GaBP2 (space group P-4m2) / PET-OMAD-S (machine-learned potential) / Θ_D (elastic) 569.4 K
2H-AlN / DFT (PBEsol) / Θ_D (elastic) 917.4 K [observed: Debye temperature = 1150 K (298 K)]